Calculated properties

* anatase cell of 8 TiO2 units in which magnesium replaces 2 of the titanium atoms and 2 oxygen atoms are missing, lowest arrangement found, stress-free, space group P21, the ideal anatase cell's axes a ≤ b: GGA-PBEsol (remark: not checked against measurements; the anatase cell is probably only metastable; the anatase cell is partly reconstructed; includes local shifts around the defects) site-averaged Ti polar displacement δa 0.000 Å, average Ti polar off-centering along b 0.000 Å, average polar displacement of Ti along c 0.008 Å, point-charge polarization with formal ionic charges 11.6 μC cm⁻²
* an adlayer of SiH on Si-terminated C54-TiSi2(111), 1.36 nm² cell: RPBE//rev-vdW-DF2 (remark: not checked against measurements; the surface itself rearranges; lies above a mixture of thinner and denser layers in rev-vdW-DF2) adlayer formation energy per adsorbate at 2.2/nm², with gaseous SiH4 and H2 as reference states -0.02 eV
* H2O adsorbed on an α-cristobalite SiO2(101) slab carrying 4.9 Si-H per nm², coverage 0.61 per nm², intact: r2SCAN+rVV10 shortest O-H···O hydrogen bond length, from the adsorbate's H to the acceptor 2.09 Å, largest adsorption-induced change in O-H bond length 0.005 Å
* O2 interstitial in amorphous In-Ga oxide with a cation ratio of In:Ga = 2:1, at a site beside a void where it rests at charge 0 as a triplet O2 molecule, with O bonded to no metal, and O bonded to no metal: r²SCAN (remark: a learned potential made the glass; not checked against measurements, and a related check on crystals missed; one site in one model) (0/−) thermodynamic transition level below the conduction band edge 0.23 eV
* amorphous mixed oxide of indium, gallium and zinc in the atomic proportions 3:1:2, O atom (neighbours Zn at 1.95 Å (which has 4 O), In at 2.03 Å (5 O), In at 2.09 Å (5 O)), defect-free, quenched sample 4, rearranged to a lower form, 1 eV broadening, energy scale calibrated to ZnO's measured peak: LAK with a full core hole on r2SCAN geometries (remark: such values missed their lab check; a learned potential made the glass) photon energy at which the O K-edge absorption cross section first reaches 0.25 Mb 531.09 eV, intensity-weighted mean energy of the O K-edge absorption (528–548 eV) 538.42 eV, O K-edge XANES peak energy (peak 1 of 4) 532.8 eV, photon energy of O K-edge absorption peak 2 of 4 535.8 eV, oxygen K-edge NEXAFS peak position (3rd peak out of 4) 544.7 eV, E_peak (O K-edge XAS, peak 4 of 4) 546.9 eV
* oxidative attack of H2SO5 on the Si–Si bond of Si(SiH3)F2–SiH3 (a cluster representing silicon) in water, 3 further explicit waters, etchant at 1 mol/L, its parts already together, multistep oxidation: ωB97M-V/C-PCM//B3LYP-D4 (remark: this method missed its lab check; a structure keeps a stray imaginary mode) Gibbs free energy of association of the separated reactants into the reactant complex at 25 °C 29.1 kJ/mol
* dissociation of gaseous Fe(CO)3(N2) into Fe(CO)3 and N2: B2GP-PLYP-D3(BJ)//ωB97X-D3(BJ) (remark: not checked against measurements; spin-contaminated) dissociation energy at 0 K 0.36 eV
* the gas-phase ligand exchange RhH(CO)4 + AlCl3 → RhCl(CO)4 + AlHCl2: r2SCAN-D4//ωB97X-D3(BJ) (remark: not checked against measurements) enthalpy change from reactants to products at 298 K 149.3 kJ/mol
* interstitial F in amorphous In-Ga-Zn oxide (In:Ga:Zn = 4:1:1), at a site where it rests at charge -1 as a fluoride ion, with F bonded to Zn at 2.05 Å, In at 2.19 Å, Fermi level at the conduction band minimum, against ½F2: HSE06 (relaxed in HSE06) (remark: a learned potential made the glass; not checked against measurements; one site in one model) defect formation energy E^f[X^q] for q = -1 -2.78 eV
* rutile-phase TiO2 containing 2 Al in place of Ti and 1 vacant O site per 16 formula units, lowest arrangement found, (001) film at -2% biaxial strain, space group Fmm2, the ideal rutile cell's axes a ≤ b: r2SCAN+rVV10 (remark: not checked against measurements; the rutile cell can't hold a distortion that may lower it; functionals disagree on whether it's polar; undoped rutile TiO2 comes out much too soft; includes local shifts around the defects) site-averaged Ti polar displacement δa 0.031 Å, average Ti polar off-centering along b 0.031 Å, average polar displacement of Ti along c 0.000 Å
* decomposition of adsorbed cyclic CH(SiCl3)CHCHCHCH to adsorbed cyclopentadienyl and adsorbed SiCl3 on the silicon-terminated (011) surface of IrSi (axes ordered b < a < c): r2SCAN+rVV10//rev-vdW-DF2 (remark: not checked against measurements) reaction energy relative to isolated adsorbed species, without coadsorbate interactions -0.70 eV
* Pca2_1 HfO2:Y with 6.25% Y on the cation sublattice and 1.56% compensating plus 3.12% uncompensated V_O on the O sublattice, stress-free, one quasi-random Hf30Y2O61 cell: r2SCAN+rVV10 (remark: an electronic state is unsure) mean Bader charge on Y atoms 2.23 e, mean Bader charge on Hf atoms 2.64 e, mean Bader charge on O atoms -1.37 e
* hydroxylated ZrO2(-111) in the monoclinic phase, with 4.5 bridging OH/nm², tetrakis(dimethylamido)hafnium adsorbed on a full inhibitor layer of ethanol (bound by EtOH + OH* → C2H5O* + H2O; 4.5 per nm²), less one molecule per cell,, 1.33 nm² cell: optB88-vdW//r2SCAN+rVV10 (remark: not checked against measurements; includes a rearrangement of the surface) ΔE_ads for the molecularly adsorbed state (negative = stable) -1.19 eV
* gas-phase silylation reaction WF6 + Si2H6 → W(SiH3)F5 + SiH3F: ωB97X-D3(BJ) r_Si–F (new bond in product 2) 1.61 Å, Si–F Mayer bond order in the second product (new bond) 1.06, Si Hirshfeld charge (product 2) 0.43 e
* H-terminated Si(100)-(2×1), one H per dimer atom, after substituting F for 3.4 H per nm², reaction H(surface) + HF(g) → F(surface) + H2(g), 1.18 nm² cell: rev-vdW-DF2//r2SCAN+rVV10 (remark: r2SCAN+rVV10 missed its lab check on metals) average ΔE of reaction over the coverage range from zero to the present coverage -0.97 eV, mean energy change of the reaction on going from 1.7 nm⁻² to this coverage -0.96 eV
* hybrid organosilica glass (SiCOH) with CH2 substituted for one in four bridging oxygens (simulation cell Si32C16O48H32), reaction Si-C + HF → Si-F + H-C of one molecule with one Si-C bond, at one 1.87 Å bond picked for a low product, with the attacked Si bonded to 2 O and 2 C, and the leaving C to 2 H and 2 Si at angles of 107°, 111° and 116° to the bond, with the molecule beside it, before it reacts: r2SCAN+rVV10 (remark: the glass is a bond-switching model) net charge on the attacked Si by Bader partitioning 3.04 e, Bader charge of the leaving carbon -1.43 e, atoms-in-molecules (AIM) net charge of the molecule's fluorine -0.79 e, transferred-H Bader charge 0.74 e
* the gas-phase reaction [Mg(NHMe)2]2 → 2 Mg(NHMe)2: CCSD(T)//PBE0-D3(BJ) (remark: not checked against measurements) dissociation enthalpy at 298 K 260.2 kJ/mol
* the gas-phase reaction BiH2(OiPr) → BiH3 + Me2CO: ωB97M(2)//PBE0-D3(BJ) (remark: not checked against measurements) reaction enthalpy change, ΔH_rxn (298 K) 44.2 kJ/mol
* β-silicon nitride, osmium-for-silicon substitution, net spin 2 μB at charge +2 and 1 μB at charge +1: r²SCAN (remark: the spin is unsure; one charge would lose its carrier to a band; this method missed its lab check) (2+/+) thermodynamic transition level above the valence band edge -0.18 eV, (2+/+) thermodynamic transition level below the conduction band edge 5.17 eV
* F loss from ReF2⁺ to give ReF⁺ in the gas phase: ωB97M-V//ωB97X-D3(BJ) (remark: not checked against measurements) 0 K dissociation energy 4.47 eV
* splitting of adsorbed COOH into adsorbed CO2 and one hydrogen adatom on the silicon-terminated (10-11) plane of hexagonal MoSi2: optB88-vdW//rev-vdW-DF2 (remark: not checked against measurements; the surface itself rearranges) reaction energy relative to isolated adsorbed species, without coadsorbate interactions -0.27 eV
* transformation of Si(CH3)3(OSiH3) + H3PO4 into Si(CH3)3(OP(O)(OH)2) + SiH3(OH) with H2O as the solvent, undissociated molecules at 1 mol/L in pure water, no explicit solvent: DLPNO-CCSD(T)/CBS//B3LYP-D4 plus ωB97M-V/SMD solvation (remark: checked against only a few measurements) ΔG at 25 °C -1.2 kJ/mol
* perovskite (SrTiO3)_8 containing 3 substitutional Ba at Sr positions, one quasi-random cell, stress-free, space group Cm, pseudocubic axes a ≤ b ≤ c: LDA (remark: not checked against measurements; the cell is polar, so this may be a frozen ferroelectric's response; omits the quantum motion that keeps real SrTiO3 non-polar; includes local shifts around the defects) point-charge polarization with formal ionic charges 11.1 μC cm⁻²
* gas-phase reaction Ti(CH3)2Cp2 → TiCp2 + C2H6: RPBE//PBE0-D3(BJ) (remark: not checked against measurements) molar enthalpy of reaction at 298 K -14.4 kJ/mol
* second intermediate in the aqueous cleavage of the Al-O bond of [Al(OH)3-OSi(OH)3]⁻ (a cluster model of a silicate of Al) by H2O2 (keeping its O-O bond), 3 further explicit waters, etchant at 1 mol/L, a path on which the metal first binds the new group; at this point: with the bond whole and a new group other than water on the metal: B3LYP-D4/C-PCM aluminum–oxygen separation along the bond to the leaving group 2.092 Å
* amorphous Al2O3 with 7.2 OH per nm², trimethylindium adsorbed, 1.11 nm² cell: ωB97M-V//r2SCAN+rVV10 (remark: not checked against measurements; includes a surface proton's move; one patch of a glass that a learned potential made; the slab has a lower form) ΔE_ads for the molecularly adsorbed state (negative = stable) -1.36 eV
* gas-phase reaction SiH3N(C(CH3)(NCH(CH3)2))(CH(CH3)2) → SiH3N(C(CH3)(NCHCH3))(CH(CH3)2) + CH3: a collision-limit estimate on ωB97M(2)//PBE0-D3(BJ) with Lindemann falloff (remark: not checked against measurements) log10 of an upper bound on the rate constant in s⁻¹ at 300 °C, in 100 Pa of N2 -10.4
* LaCuGe2 (Cmcm), r2SCAN structure, axes c < a < b: GGA-PBEsol areal ballistic conductance for transport normal to the (111) plane 0.307 ×10¹⁵ S/m²
* IGZO (P2/m, No. 10), nitrogen in an interstitial position, Ga and Zn ordered in rows, charge +2, spin 1/2, about Cs symmetry, nucleus: O with 1 N at 1.36 Å and 1 Ga at 1.95 Å, 1.36 Å from the atom with the most spin: r2SCAN on HSE06 geometries ¹⁷O quadrupole coupling constant -11.2 MHz, Voronoi spin population of the atom 0.117 electrons
* gaseous Hf(OSiH2OSiH2(cyclo[CHCHCHCHCH]))(CH3)2Cp: ωB97X-D3(BJ) electric dipole moment 1.31 D
* C2H4* → CH2CH* + H* on Al/Ni-terminated NiAl(110): rev-vdW-DF2 (remark: this method missed its lab check) activation energy from the adsorbed reactant 0.90 eV, energy of the activated complex relative to the reactant in the gas phase 0.40 eV
* AlCl3 adsorbed on bare wurtzite ZnO(10-10), coverage 0.75 per nm², intact: r2SCAN+rVV10 (remark: not checked against measurements) adsorption energy referenced to half a gas-phase Al2Cl6 molecule -3.03 eV